Simulation summary

Formula & Space group & Case & Method & Remark & Electron effective mass m* [mₑ] \\
\hline
NbVO5 & Cm & -1.5% biaxial strain in the (001) plane & DFT-PBE & - & 1.61 \\
GeSi₃ & P3m1, no. 156 & -1.2% biaxial strain in the (0001) plane & GFN1-xTB (tight binding) & doubtful & 0.30 \\
ZnAl₂SiO₆ & P-3m1, no. 164 & - & optB88-vdW & - & 0.45 \\
PbTiO₄ & Cmmm, no. 65 & +2.4% biaxial strain in the (001) plane & DFT (LDA) & - & 0.27 \\
Ga₂BiSe₄ & P4/nnc, no. 126 & - & DFT-r2SCAN & doubtful & 0.35 \\
trigonal Se & P3₂21, no. 154 & - & r2SCAN+D3(BJ) & - & 0.22 \\
MgHgSeTe & Pmm2, no. 25 & - & WC & - & 0.06 \\
Lu₂In₂AlGaN₆ & Pm, no. 6 & - & PW91 & - & 0.16 \\